{"formula": "cubic ScPb2BiO6", "sg": "Fm-3m", "case": "at the lattice parameters of ScPb2TaO6", "xc": "DFT (PBE)", "nearest-neighbor distance averaged over all atoms [Å]": 2.213, "average distance from the Bi site to its 6 nearest neighbors [Å]": 2.058}
{"formula": "tetragonal Ba2Pd4PAs3", "sg": "P4mm", "case": "biaxially strained by +2% in the (110) plane, cell otherwise fixed", "xc": "DFT (PBE)", "nearest-neighbor distance averaged over all atoms [Å]": 2.724, "d_min(P–first shell) [Å]": 2.462, "distance from phosphorus to the furthest atom in its first coordination sphere [Å]": 2.510}
{"formula": "Ga6Te3Se2S", "case": "nanosheet, ε = +6% along the shortest lattice translation, zero transverse strain", "xc": "DFT (PBE)", "nearest-neighbor distance averaged over all atoms [Å]": 2.530, "thickness d from the bottommost to the topmost atom [Å]": 4.846, "d_min(Te–first shell) [Å]": 2.675, "distance from tellurium to the furthest atom in its first coordination sphere [Å]": 2.704}
{"formula": "Hf5C2N3", "sg": "I4/mmm", "case": "+2.4% uniaxial strain along [001], other dimensions held", "xc": "DFT (PBEsol)", "nearest-neighbor distance averaged over all atoms [Å]": 2.267, "d_min(C–first shell) [Å]": 2.266, "distance from carbon to the furthest atom in its first coordination sphere [Å]": 2.350}
{"formula": "Nb3WS4Se4", "case": "nanosheet, uniaxial strain of +3% in the sheet plane, transverse to the shortest primitive vector", "xc": "DFT-LDA", "nearest-neighbor distance averaged over all atoms [Å]": 2.456, "thickness d from the bottommost to the topmost atom [Å]": 3.292, "d_min(S–first shell) [Å]": 2.397, "distance from sulfur to the furthest atom in its first coordination sphere [Å]": 2.464, "lateral strain ε_lat (in-plane) [%]": -0.798}
{"formula": "rhombohedral Y2ZnP2Br2", "sg": "R3m", "case": "at the lattice parameters of Y2CdP2Br2", "xc": "r2SCAN meta-GGA", "nearest-neighbor distance averaged over all atoms [Å]": 2.614, "average distance from the Zn site to the atoms in its nearest-neighbour shell [Å]": 2.393}
{"formula": "tetragonal YLuV2O8", "sg": "I-4m2", "case": "biaxially strained by +3% in the (001) plane, cell otherwise fixed", "xc": "DFT (PBE)", "nearest-neighbor distance averaged over all atoms [Å]": 1.835, "d_min(O–first shell) [Å]": 1.727, "distance from oxygen to the furthest atom in its first coordination sphere [Å]": 1.729}
{"formula": "InGaS2", "case": "nanosheet, uniaxial strain of +1.5% in the sheet plane, transverse to the shortest primitive vector", "xc": "DFT (PBEsol)", "nearest-neighbor distance averaged over all atoms [Å]": 2.431, "thickness d from the bottommost to the topmost atom [Å]": 4.891, "d_min(S–first shell) [Å]": 2.374, "distance from sulfur to the furthest atom in its first coordination sphere [Å]": 2.493, "lateral strain ε_lat (in-plane) [%]": -0.398}
{"formula": "tetragonal BaPbSn2O6", "sg": "P4/mmm", "case": "biaxially strained by +1.6% in the (001) plane, cell otherwise fixed", "xc": "DFT (PBE)", "nearest-neighbor distance averaged over all atoms [Å]": 2.264, "d_min(Sn–first shell) [Å]": 2.053, "distance from tin to the furthest atom in its first coordination sphere [Å]": 2.113}
{"formula": "tetragonal Ba2ZrTiO6", "sg": "I4/mmm", "case": "at the lattice parameters of Ba2ZrPbO6", "xc": "r2SCAN meta-GGA", "nearest-neighbor distance averaged over all atoms [Å]": 2.260, "average distance from the Ti site to its 6 nearest neighbors [Å]": 2.063}
{"formula": "tetragonal Cs2ZrF4Br2", "sg": "P4/mmm", "case": "uniaxial ε_[001] = +2%, ε⊥ = 0", "xc": "DFT (PBE)", "nearest-neighbor distance averaged over all atoms [Å]": 2.630, "d_min(Zr–first shell) [Å]": 1.983, "distance from zirconium to the furthest atom in its first coordination sphere [Å]": 1.983}
{"formula": "hexagonal VMoSe4", "sg": "P-6m2", "case": "at the lattice parameters of NbMoSe4", "xc": "PBE+D3(BJ)", "nearest-neighbor distance averaged over all atoms [Å]": 2.521, "average distance from the V site to its 6 nearest neighbors [Å]": 2.499}
{"formula": "ZrPtSe4", "case": "sheet", "xc": "DFT (PBEsol)", "nearest-neighbor distance averaged over all atoms [Å]": 2.562, "thickness d from the bottommost to the topmost atom [Å]": 3.233, "lattice parameter a [Å]": 3.719, "b [Å]": 6.043, "average distance from the Pt site to its 6 nearest neighbors [Å]": 2.538}
{"formula": "trigonal LaLuO3", "sg": "P3m1", "xc": "DFT (PBE)", "remark": "doubtful", "nearest-neighbor distance averaged over all atoms [Å]": 2.279, "d_min(Lu–first shell) [Å]": 2.143}
{"formula": "monoclinic PbCdSn2S4", "sg": "C2/m", "case": "biaxially strained by -2.25% in the (100) plane, cell otherwise fixed", "xc": "DFT (PBEsol)", "nearest-neighbor distance averaged over all atoms [Å]": 2.744, "d_min(Cd–first shell) [Å]": 2.712, "distance from cadmium to the furthest atom in its first coordination sphere [Å]": 2.730}
{"formula": "AlN", "case": "[1-100], [0001] shear strain component = +1.12%", "xc": "DFT (PBEsol)", "nearest-neighbor distance averaged over all atoms [Å]": 1.890, "d_min(N–first shell) [Å]": 1.889, "distance from nitrogen to the furthest atom in its first coordination sphere [Å]": 1.904}